Simulation summary

amorphous-phase InGaZnO4, O atom (neighbours Zn at 1.86 Å (which has 3 O), Ga at 1.87 Å (4 O), Ga at 1.91 Å (4 O); 2.46 Å from the defect) at an O vacancy (charge 0; the missing O was bonded to 2 Ga and 2 Zn; nearest metals Ga at 1.4 Å, Zn at 1.6 Å, Zn at 2.3 Å, Ga at 2.4 Å and Zn at 3.5 Å), 1 eV broadening, energy scale calibrated to ZnO's measured peak by r2SCAN with a full core hole (remark: not checked against measurements; a learned potential made the glass) -> peak cross-section of the O K-edge absorption (1st of 4 peaks) 1.24 Mb, peak cross-section of the O K-edge absorption (2nd of 4 peaks) 1.09 Mb, peak cross-section of the O K-edge absorption (3rd of 4 peaks) 0.63 Mb, peak cross-section of the O K-edge absorption (4th of 4 peaks) 0.45 Mb